DFT results

We ran GGA-PBE on Pb2ZrTiO6 (P4mm) and found that its formation energy is -2.43 eV per atom. We ran DFT-LDA on rhombohedral PbZnSeTe (R3m, #160) and found that its lowest optical phonon at the zone centre (negative if imaginary) is 22.22 cm⁻¹. We ran GGA-PBEsol on hexagonal titanium sulfide TiS (P6$_3$/mmc, #194) and found that its lowest optical phonon at the zone centre (negative if imaginary) is 256.5 cm⁻¹. When one-dimensional long-period superstructure PdCu$_3$ (P4/mmm, #123) (under 1.5 GPa pressure) is calculated with GGA-PBEsol, the lattice constant a is 3.659 Å, the lattice constant c is 25.37 Å, the density is 10.17 g/cm³, the mean distance to the nearest neighbour is 2.573 Å, the shortest distance from Cu to its first shell of neighbours is 2.570 Å and the longest distance from Cu to its first shell of neighbours is 2.587 Å.